| crystal | system | functional | remark | F 1s binding energy (referenced to the vacuum level, calibrated to one measured line) [eV] |
|---|---|---|---|---|
| fluorinated bixbyite In2O3(111), with 3.4 bridging F per nm² | surface F atom (bonded to 2 In; level with the surface's top heavy atom; one of 3 alike) | HSE06 ΔSCF on r2SCAN+rVV10 geometries | its lab check passed, but had no case like this | 689.19 |